{"compound": "Cl_Ni substitutional defect at the (110) twin boundary of MnP-type NiSi", "system": "2.94 at/nm² of solute", "method": "PBEsol + Landauer transport", "remark": "the same calculation in r2SCAN missed its lab check on pure metals' clean boundaries; the solute changed the boundary's structure", "increase in resistance-area product over the clean boundary [fΩ m²]": 0.76, "AR [fΩ m²]": 1.90, "R̄ [%]": 54.0, "G/A (Landauer) [×10¹⁵ S/m²]": 0.2836}
{"compound": "P_Al substitution at the Σ3 (112)[1-10] STGB in CsCl-type RuAl", "system": "2.29 at/nm² of solute", "method": "PBEsol + Landauer transport", "remark": "the same calculation in r2SCAN missed its lab check on pure metals' clean boundaries; the solute hardly binds there; the solute's site lies off the boundary plane; may not be converged", "increase in resistance-area product over the clean boundary [fΩ m²]": 0.063, "AR [fΩ m²]": 0.685, "R̄ [%]": 48.4, "G/A (Landauer) [×10¹⁵ S/m²]": 0.7061}
{"compound": "Al impurity at the hcp Ru (10-13)[1-210] symmetric tilt GB", "system": "substitutional at Ru site, 1.5 solute atoms/nm²", "method": "r2SCAN + Landauer transport", "remark": "this method missed its lab check on pure metals' clean boundaries; may not be converged", "increase in resistance-area product over the clean boundary [fΩ m²]": 0.087, "AR [fΩ m²]": 0.406, "R̄ [%]": 41.7, "G/A (Landauer) [×10¹⁵ S/m²]": 1.028}
{"compound": "C solute at the fcc Cu Σ3 (112)[1-10] STGB", "system": "interstitial solute, 1.6×10¹⁴ atoms/cm²", "method": "LAK + Landauer transport", "remark": "the same calculation in r2SCAN missed its lab check on pure metals' clean boundaries; may not be converged", "increase in resistance-area product over the clean boundary [fΩ m²]": 0.191, "AR [fΩ m²]": 0.301, "R̄ [%]": 25.3, "G/A (Landauer) [×10¹⁵ S/m²]": 0.8411}
{"compound": "C at the (310)[001] Σ5 STGB of bcc Mo", "system": "interstitial solute, 6.37×10¹⁴ atoms/cm²", "method": "r2SCAN + Landauer transport", "remark": "this method missed its lab check on pure metals' clean boundaries; the solute changed the boundary's structure", "increase in resistance-area product over the clean boundary [fΩ m²]": 1.04, "AR [fΩ m²]": 1.71, "R̄ [%]": 67.7, "G/A (Landauer) [×10¹⁵ S/m²]": 0.3964}
{"compound": "Ag at the Σ11 (113)[1-10] symmetric tilt grain boundary in fcc Ir", "system": "substituting for Ir, 1.17 solute atoms per nm²", "method": "PBEsol + spin-orbit coupling + Landauer transport", "remark": "the same calculation in r2SCAN missed its lab check on pure metals' clean boundaries; may not be converged", "increase in resistance-area product over the clean boundary [fΩ m²]": 0.060, "AR [fΩ m²]": 0.389, "R̄ [%]": 43.0, "G/A (Landauer) [×10¹⁵ S/m²]": 1.106}
{"compound": "Al substituting for Sc at the Σ3 (112)[1-10] symmetric tilt grain boundary in L12 Al3Sc", "system": "0.61 solute atoms per nm²", "method": "PBEsol + Landauer transport", "remark": "the same calculation in r2SCAN missed its lab check on pure metals' clean boundaries; may not be converged", "increase in resistance-area product over the clean boundary [fΩ m²]": 0.060, "AR [fΩ m²]": 1.79, "R̄ [%]": 50.3, "G/A (Landauer) [×10¹⁵ S/m²]": 0.2804}
{"compound": "Cl at the Σ3 (112)[1-10] symmetric tilt grain boundary in fcc Rh", "system": "substituting for Rh, 2.83 solute atoms per nm²", "method": "PBEsol + Landauer transport", "remark": "the same calculation in r2SCAN missed its lab check on pure metals' clean boundaries; may not be converged", "increase in resistance-area product over the clean boundary [fΩ m²]": 0.109, "AR [fΩ m²]": 0.494, "R̄ [%]": 53.2, "G/A (Landauer) [×10¹⁵ S/m²]": 1.076}
{"compound": "Si on the Ti sublattice at the (131) twin in C54 TiSi₂", "system": "solute coverage 1.37 nm⁻², axes a < b < c", "method": "r2SCAN + Landauer transport", "remark": "this method missed its lab check on pure metals' clean boundaries; may not be converged", "increase in resistance-area product over the clean boundary [fΩ m²]": -0.14, "AR [fΩ m²]": 1.81, "R̄ [%]": 53.0, "G/A (Landauer) [×10¹⁵ S/m²]": 0.2934}
{"compound": "substitutional Si on the Ni site at the Σ5(310)[001] symmetric tilt grain boundary of CsCl-type NiAl", "system": "3.86 at/nm² of solute", "method": "r2SCAN + Landauer transport", "remark": "this method missed its lab check on pure metals' clean boundaries; the solute changed the boundary's structure; may not be converged", "increase in resistance-area product over the clean boundary [fΩ m²]": 0.621, "AR [fΩ m²]": 1.20, "R̄ [%]": 54.5, "G/A (Landauer) [×10¹⁵ S/m²]": 0.4556}
{"compound": "substitutional Ni on the Mo site at the (112)[1-10] symmetric tilt grain boundary of C11b MoSi₂", "system": "2.44 at/nm² of solute", "method": "LAK + Landauer transport", "remark": "the same calculation in r2SCAN missed its lab check on pure metals' clean boundaries; may not be converged; sensitive to the cell, as the crystal has few channels", "increase in resistance-area product over the clean boundary [fΩ m²]": 23.1, "AR [fΩ m²]": 39.5, "R̄ [%]": 82.1, "G/A (Landauer) [×10¹⁵ S/m²]": 0.02081}
{"compound": "Σ11 (113) symmetric tilt grain boundary about the [1-10] axis in fluorite CoSi₂, with Ta substituting for Co", "system": "2.13 at/nm² of solute", "method": "PBEsol + Landauer transport", "remark": "the same calculation in r2SCAN missed its lab check on pure metals' clean boundaries; may not be converged", "increase in resistance-area product over the clean boundary [fΩ m²]": 0.43, "AR [fΩ m²]": 2.31, "R̄ [%]": 65.1, "G/A (Landauer) [×10¹⁵ S/m²]": 0.2824}